First-principles data

AuAg8 (110) surface [I4/mmm, #139], 18.2 Å slab
functional: PET-OMat-S (machine-learned potential)
E_surf: 0.81 J/m^2

Ni5O8 [C2/m], (100) surface, 9.0 Å film
functional: DFT (PBEsol)
remark: not the ground state
E_surf: 0.61 J/m^2

Mg2Pt [I4/mcm], (101) surface, 14.7 Å film
functional: r2SCAN meta-GGA
remark: doubtful
N(E) within ~0.2 eV of EF: 0.344 states/eV per atom

Ca2Pd2Bi [P4/mbm, #127]
functional: HSE06 hybrid DFT
N(E) within ~0.2 eV of EF: 0.325 states/eV per atom

Pd4Ag3 (101) surface [I4/mmm, #139], 8.3 Å slab
functional: HSE06 hybrid DFT
N(E) within ~0.2 eV of EF: 0.403 states/eV per atom

Ag3AuIn4Sn4 [P-43m, #215]
functional: MACE-MPA-0 (machine-learned potential)
Voigt–Reuss–Hill shear modulus: 13.43 GPa
Hill-averaged Young's modulus: 37.06 GPa
max. Γ phonon freq. (computed cell): 129.6 cm⁻¹
excess enthalpy over a mechanical mixture of F-43m AgInSn and F-43m AuInSn: 1.572 meV atom⁻¹
Poisson's ratio from the Hill-averaged bulk and shear moduli: 0.380
vL (polycrystal): 2.974 km/s

InGa2P2Sb [Imm2, #44], point defect Si_P (next to 4 Ga), 1/10 substitution
functional: HSE06 hybrid DFT
substitution energy E_sub: 1.28 eV

SrRhNiGa2 (100) surface [I-4m2, #119], 4.1 Å slab
functional: HSE06 hybrid DFT
remark: doubtful
vacuum work function: 3.40 eV

Ta2VC2 (11-20) surface [R-3m, #166], 6.1 Å slab
functional: r2SCAN+SOC
vacuum work function: 3.62 eV

SnGe9 [I-4m2, #119], point defect V_Ge⁰ (site 5 of 5), germanium-rich, 30 atoms/cell
functional: MS2
remark: doubtful: it includes the strain energy of another functional's geometry
ΔEf: 1.86 eV

WNi5PtCu5 [Cm, #8]
functional: r2SCAN meta-GGA
excess enthalpy over a mechanical mixture of Cmmm WPt6Cu5 and Cmmm WNi6Cu5: -3.531 meV atom⁻¹

CaPt3P [Pm, #6], point defect Pt_Ca⁰, 30 atoms/cell
functional: r2SCAN+SOC
N(E) within ~0.4 eV of EF: 0.384 states/eV per atom

InAl4BAs6 [P3m1], Ge substituting for As (site 4 of 6), 1 in 24
functional: PET-OMat-S (machine-learned potential)
substitution energy E_sub: 1.18 eV

YPdBC [P4/nmm], (100) surface, 11.1 Å film
functional: DFT-LDA
vacuum work function: 3.97 eV

ZrTaC (110) surface [C2/m, #12], 9.1 Å slab
functional: r2SCAN meta-GGA
N(E) within ~0.2 eV of EF: 0.659 states/eV per atom

Ba3Fe3Si2TaO14 [P321], neutral O vacancy (site 1 of 3), 46-atom cell
functional: r2SCAN meta-GGA
remark: not the ground state
total spin moment ms of the cell: 30 μ_B
largest local spin magnetic moment μ_spin: 3.872 μ_B

Ti2In2N [R-3m, #166], point defect In_Ti⁰, 35 atoms/cell
functional: DFT (PBEsol)
N(E) within ~0.4 eV of EF: 0.459 states/eV per atom

Mg2Pt3Si [R-3m, #166], point defect Cu_Mg, 1/8 substitution
functional: DFT (PBEsol)
N(E) within ~0.4 eV of EF: 0.253 states/eV per atom

LiHfPtAl [F-43m, #216], point defect Zn_Al, 1/8 substitution
functional: HSE06 hybrid DFT
calculated widest band gap in the vicinity of the Fermi level: 1.654 eV
calculated energy of the lowest unoccupied state relative to the highest occupied state: 0.000 eV
largest local spin magnetic moment μ_spin: 0.098 μ_B

Ag4Al3GaSe8 [P1, #1]
functional: HSE06 hybrid DFT
conduction-band effective mass: 0.16 m_e

Fe13Co2Ni [P4/mmm, #123], point defect Pd_Co (site 1 of 2), 1/4 substitution
functional: r2SCAN meta-GGA
substitution energy E_sub: 0.45 eV

HgInPSe (11-20) surface [R3m, #160], 12.6 Å slab
functional: r2SCAN meta-GGA
E_surf: 0.42 J/m^2

Y5NiAu4 [P4/mmm, #123]
functional: r2SCAN+rVV10
remark: doubtful: it includes the strain energy of another functional's geometry
E_f: -0.79 eV/atom

NaTaN2 (110) surface [I-42d, #122], 3.8 Å slab
functional: DFT-LDA
calculated lowest direct band-gap energy E_dir: 1.234 eV